First-principles data

| compound | space group | method | result | expt. |
|---|---|---|---|---|
| PbHgSe | Cmme | r²SCAN+rVV10 | density 9.59 g/cm³; energy above competing phases 54 meV/atom; cohesive energy 2.58 eV/atom; states at Fermi level 0.09 per eV per atom | - |
| ordered BeTe0.5Se0.5 | I-42d | r2SCAN meta-GGA | density 4.71 g/cm³; energy above competing phases 28 meV/atom; cohesive energy 3.77 eV/atom | - |
| Fe8Co2Ge | C2/m | r2SCAN meta-GGA | density 8.17 g/cm³; energy above competing phases 53 meV/atom; cohesive energy 4.67 eV/atom; states at Fermi level 0.49 per eV per atom | - |
| IrV3O9 | C2/c | r²SCAN+U | density 4.07 g/cm³; energy above competing phases 17 meV/atom | - |
| MnAl3 | P63/mmc | r2SCAN meta-GGA | density 3.67 g/cm³; energy above competing phases 136 meV/atom; cohesive energy 3.59 eV/atom; states at Fermi level 0.32 per eV per atom | MnAl3 (phase not stated): density 3.896 g/cm³ (X-ray) |
| YBiO3 | R3c | rev-vdW-DF2 | density 7.34 g/cm³; energy above competing phases 33 meV/atom | - |
| Sr2Sn | Pnma | r2SCAN meta-GGA | density 4.25 g/cm³; energy above competing phases -65 meV/atom; cohesive energy 3.04 eV/atom | density 4.29 g/cm³ (NiSiTi type, X-ray diffraction) |
| LiSrTl4 | Cmcm | r2SCAN meta-GGA | density 9.20 g/cm³; energy above competing phases 15 meV/atom; cohesive energy 2.24 eV/atom; states at Fermi level 0.39 per eV per atom | - |
| Ba2Ni3N2 | Aea2 | r2SCAN meta-GGA | density 5.90 g/cm³; energy above competing phases 18 meV/atom; cohesive energy 4.44 eV/atom; states at Fermi level 0.37 per eV per atom | - |
| CaAg2O4 | I41/a | r2SCAN meta-GGA | density 5.99 g/cm³; energy above competing phases -61 meV/atom; cohesive energy 3.85 eV/atom | - |
| Ag3Ge | I4/mmm | r2SCAN meta-GGA | density 9.44 g/cm³; energy above competing phases 145 meV/atom; cohesive energy 2.97 eV/atom; states at Fermi level 0.29 per eV per atom | - |
| Sc4O | Cmce | r²SCAN+rVV10 | density 3.39 g/cm³; energy above competing phases 21 meV/atom; cohesive energy 5.22 eV/atom; states at Fermi level 0.79 per eV per atom | - |
| ordered ZnTe0.875Se0.125 | P-42m | r²SCAN+rVV10 | density 5.66 g/cm³; energy above competing phases 8 meV/atom; cohesive energy 2.65 eV/atom | - |
| BiSb3S6 | P21/m | r²SCAN+rVV10 | density 5.14 g/cm³; energy above competing phases 2 meV/atom; cohesive energy 3.29 eV/atom | - |
| Cu2ZnSiSe2S2 | Pmn21 | r2SCAN meta-GGA | density 4.72 g/cm³; energy above competing phases 18 meV/atom; cohesive energy 3.68 eV/atom | - |
| CaAs2P | P-1 | r²SCAN+rVV10 | density 4.18 g/cm³; energy above competing phases 27 meV/atom; cohesive energy 3.66 eV/atom; states at Fermi level 0.03 per eV per atom | - |